The (11-20) surface of Sn3SeTe2 (space group P-3m1) (8.7 Å film) was studied in DFT-r2SCAN, where its surface energy equals 0.21 J/m². The (112̄0) surface plane of HfAuZn₄ (space group P6/mmm, no. 191) (6.4 Å slab) was studied in DFT-PBEsol, where its surface energy equals 1.44 J/m². Within DFT-PBEsol, the (100) surface plane of CuInSn (space group P4/nmm, no. 129) (6.7 Å slab) is found to have a surface energy of 0.72 J/m². Within HISS, the (112̄0) surface plane of Pt₂Pd₇ (space group P3̄1m, no. 162) (9.5 Å slab) (remark: doubtful: it includes the strain energy of another functional's geometry) is found to have a surface energy of 1.58 J/m². The (112̄0) surface plane of Y₄CuZn₂Ga (space group R3̄m, no. 166) (4.9 Å slab) was studied in DFT (LDA) (remark: doubtful: it includes the strain energy of another functional's geometry), where its surface energy equals 1.27 J/m². Within DFT-PBEsol, the (001) surface plane of TaNb₂O₆ (space group P4₂/mnm, no. 136) (4.4 Å slab) is found to have a surface energy of 1.57 J/m². The (010) surface of Sc6Ir5Pt (space group Cmmm) (6.6 Å film) was studied in DFT-r2SCAN, where its surface energy equals 2.00 J/m². The (10-10) surface of MoNi3 (space group P63/mmc) (4.3 Å film) was studied in DFT (LDA) (remark: doubtful: it includes the strain energy of another functional's geometry), where its surface energy equals 2.94 J/m².